According to r2SCAN ΔSCF, an O atom (of a hydroxyl; neighbours Zn at 1.97 Å (which has 4 O), In at 2.12 Å (6 O); H at 0.971 Å; 0.97 Å from the defect) at interstitial H (charge +1; as a hydroxyl; nearest metals Zn at 2.4 Å, In at 2.7 Å, Zn at 2.9 Å, Ga at 3.0 Å and Zn at 3.0 Å) in InGaZnO$_4$ (amorphous, quench rate = 3 K/ps) (remark: a learned potential made the glass; includes a lasting rearrangement of the glass; without the cell's charged background, about 0.2 eV higher per unit of positive charge) has a ΔE$_B$(O 1s) with respect to the pristine-film O average of 1.12 eV.